DFT results

HSE06 predicts that tetragonal GeTe$_{2}$ (P4$_{1}$2$_{1}$2) (remark: doubtful: two programs disagree under PBEsol) has a c-axis lattice parameter of 9.492 Å.
MS-PBEl predicts that a neutral N interstitial in CaLa2CSn (P4/mmm) (30-atom cell) has a DOS near E$_{F}$ (about ±0.4 eV) of 0.349 states/eV per atom.
BEEF-vdW predicts that the (110) surface of Co2Pt (I4/mmm) (5.6 Å film) has a DOS near E$_{F}$ (about ±0.2 eV) of 1.242 states/eV per atom, a spin polarization P close to the Fermi level of -64.86 % and a highest spin magnetic moment among all atomic sites of 1.921 μB.
r2SCAN gives rhombohedral PtPdNi$_{2}$ (R-3m) a DOS near E$_{F}$ (about ±0.4 eV) of 1.052 states/eV per atom, a spin polarization P close to the Fermi level of -43.52 % and a highest spin magnetic moment among all atomic sites of 0.982 μB.
r2SCAN gives Ge substituting for Al in γ-TiAl (P4/mmm) (1 in 16) an a of 2.812 Å, a c-axis lattice parameter of 4.044 Å, an average distance from the dopant site to its 12 nearest neighbors of 2.821 Å and a relative change in mean atomic volume of -0.401 %.
r2SCAN predicts that tetragonal Rh$_{3}$NiAl$_{2}$ (P4/mmm) has a DOS near E$_{F}$ (about ±0.4 eV) of 0.515 states/eV per atom, a spin polarization P close to the Fermi level of -51.45 % and a highest spin magnetic moment among all atomic sites of 1.102 μB.
r2SCAN predicts that a hexagonal CrIr(11-20) slab (P-6m2) (t$_{film}$ = 9.3 Å) (remark: doubtful: the cells may be in different spin or electronic states, so their differences needn't come from the stated change) has an E$_{vac}$ − E$_{F}$ of 4.71 eV.
LDA gives monoclinic ordered CuIn$_{0.5}$Al$_{0.5}$SSe (C2) a calculated electronic band gap of 0.42 eV.
r2SCAN predicts that monoclinic Au$_{2}$GeO$_{3}$ (Cc) has a median ħω of optical transitions of 5.881 eV.
r2SCAN gives CaSO4 (P6422) an a of 6.987 Å and a c-axis lattice parameter of 6.280 Å. Experimentally, CaSO4 (P6422) has a = 6.97, c = 6.303 Å (γ (soluble anhydrite), hexagonal, may retain under 0.05 H2O).
HSE06 predicts that a monoclinic Pt$_{2}$AuAg$_{8}$(001) slab (C2/m) (t$_{film}$ = 12.2 Å) has a DOS near E$_{F}$ (about ±0.2 eV) of 0.255 states/eV per atom.
HSEsol gives InAlPSb (P1) a calculated largest spacing between adjacent energy levels near the Fermi level of 0.584 eV and a calculated E$_{LUMO}$ − E$_{HOMO}$ of 0.584 eV.
r2SCAN predicts that a 2D sheet of tetragonal Ni$_{5}$SiSe$_{2}$ (I4/mmm) (2-layer-thick film) has an E$_{vac}$ − E$_{F}$ of 4.75 eV.
vdW-DF-cx predicts that Ge2Si5C5 (P3m1) has a DOS near E$_{F}$ (about ±0.4 eV) of 0.109 states/eV per atom.
HSE06 predicts that a neutral Pd vacancy (VPd) in orthorhombic Rb$_{2}$PdF$_{3}$Br (Amm2) (28-atom supercell, referenced to the pure elements) has an E$_{form}$ of 3.85 eV.
BEEF-vdW predicts that the (100) surface of Ba4BiI5 (Immm) (7.7 Å film) has an E$_{vac}$ − E$_{F}$ of 3.37 eV.